## monoclinic ZrO2 (P2_1/c), hafnium substitutional on zirconium adjacent to a lanthanum substitutional on zirconium, charge 0, spin 1/2, about C1 symmetry, nucleus: Zr with 7 O at 2.01 to 2.35 Å, 2.12 Å from the atom with the most spin
DD-PBE0 on HSE06 geometries results
remark: a lower, rearranged state exists; the isotropic part is numerically unsure by about 3 MHz; the isotropic part lacks core polarization
isotropic hyperfine parameter a for zirconium-91: 13.5 MHz